DFT results

Within PBEsol, ordered In₀.₅Ga₀.₅N (R3m) (+2.4% strain applied along the [0001] axis) is found to have a mean transverse strain of -0.543 %.
Within PBEsol, Zn2STe (R3m) (-1% uniaxial strain along [0001]) is found to have a mean transverse strain of 0.283 %.
Within PBEsol, ScAlN2 (P4/mmm) (-1% uniaxial strain along [110]) is found to have a mean transverse strain of 0.242 %.
Within PBEsol, AlBP₂ (R3m) (-2% strain applied along the [11-20] axis) is found to have a mean transverse strain of 0.360 %.